Calculated properties

r²SCAN with half a core hole predicts that an O atom (of a hydroxyl; neighbours In at 2.15 Å (which has 5 O), Zn at 2.30 Å (5 O), In at 2.42 Å (5 O); H at 0.974 Å; 0.97 Å from the defect) at interstitial H (charge +1; as a hydroxyl; nearest metals Zn at 2.6 Å, In at 2.6 Å, In at 2.7 Å, Zn at 2.9 Å and Ga at 3.2 Å) in amorphous InGaZnO4 (cooled at 270 K/ps) (remark: such values missed their lab check; a learned potential made the glass; includes a lasting rearrangement of the glass) has a defect-induced shift of the same atom's O K-edge onset of 1.72 eV and an O K-edge XAS spectral centroid relative to that of the same atom in the absence of the defect of 1.04 eV.